formula; symmetry; case; theory; calculated band gap [eV]
SrAg3Ga2; C2/m; (110) surface, 12.4 Å film; HSE12s; 0.00